| Crystal | Symmetry | System | Theory | Remark | Result |
|---|---|---|---|---|---|
| FrScSe₂ | No. 194 | Cs incorporated on the Fr sublattice, on 1 of 8 sublattice sites | PBEsol | - | substitution energy -0.23 eV |
| Zr₆BSb₂ | No. 189 | - | PET-OMat-S (machine-learned potential) | - | formation energy -0.59 eV per atom |
| RuRh₂Co₂ | No. 156 | Au incorporated on the Co sublattice (next to 9 Co and 3 Rh), 8.33% Au-doped | AM05 | - | density of states within about 0.4 eV of the Fermi level 1.268 states/eV per atom; spin polarisation near the Fermi level -9.77 %; net spin moment of the cell 18.07 μB; largest spin moment on one atom 1.754 μB |
| zinc-blende ZnS | F-43m | W substituting for Zn, 1 in 16 | AM05 | doubtful: it includes the strain energy of another functional's geometry | substitution energy 4.78 eV |
| Ni₂AlO₄ | No. 141 | neutral Ni-site vacancy, 28-atom simulation cell | r²SCAN | - | density of states within about 0.4 eV of the Fermi level 0.242 states/eV per atom; spin polarisation near the Fermi level 79.23 %; net spin moment of the cell 8 μB; largest spin moment on one atom 1.569 μB |
| BaCuCrTe₃ (010) surface | No. 11 | 10.5 Å thick film | PBEsol | - | largest spin moment on one atom 3.120 μB |
| Cs₂KMoBr₄Cl₂ | No. 139 | - | LDA | - | electron effective mass 1.71 electron masses |
| Al₁₀As₅P₃Sb₂ | No. 6 | - | GFN1-xTB (tight binding) | doubtful: it includes the strain energy of another functional's geometry | energy of mixing from Al5As4Sb and Al5P4Sb in the R-3m structure -42.56 meV/atom |
| Y₃Pd₈Cu | No. 8 | - | PBEsol | - | density of states within about 0.4 eV of the Fermi level 0.541 states/eV per atom |
| Ti₂FePd₉ | No. 123 | - | r²SCAN | - | lattice constant a 3.884 Å; lattice constant c 11.66 Å |
| K₂B₂S₇ | No. 2 | Ba incorporated on the K sublattice, on 1 of 8 sublattice sites | PBEsol | - | net spin moment of the cell 1 μB; largest spin moment on one atom 0.217 μB |
| Nb4Mo5 | P-3m1 | Ti substituting for Nb (next to 8 Mo and 6 Nb), 1 in 16 | r²SCAN | - | density of states within about 0.4 eV of the Fermi level 0.591 states/eV per atom |